Simulation summary

Crystal  Space group  Case  Functional  Average volume per atom [A^3/atom]
TiZrPb₂O₆  P4/mmm, tetragonal  pressurized to 7.5 GPa  GGA-PBEsol  13
SnSiGe₂  P31m, trigonal  biaxial ε∥ = -3%, (0001) plane  GGA-PBEsol  24